{"compound": "bcc iron", "system": "(111) slab, 4.9 Å film", "method": "EAM (force field)", "surface energy [J/m2]": 1.99, "experimental value": "Fe (bcc, Im-3m): mean surface energy 2.1 J/m²"}
{"compound": "SrZrO3", "space_group": "Pnma", "system": "(001) surface, 11.5 Å film", "method": "PET-MAD-S 1.6 (machine-learned potential)", "surface energy [J/m2]": 1.33}
{"compound": "beta-BaCu2S2", "system": "(100) slab, 7.7 Å film", "method": "rev-vdW-DF2", "remark": "doubtful: it includes the strain energy of another functional's geometry", "surface energy [J/m2]": 0.83}
{"compound": "K2PtC2", "space_group": "P-3m1", "system": "(11-20) slab, 10.2 Å film", "method": "DFT-r2SCAN", "surface energy [J/m2]": 0.40}